am-InGaZnO4, Ga atom (bonded to 4 O at 1.80 to 1.87 Å), no defects, quench #3; LAK on r²SCAN geometries (remark: such values missed their lab check; a learned potential made the glass); quadrupole interaction constant C_Q of the ⁷¹Ga nucleus: 16.5 MHz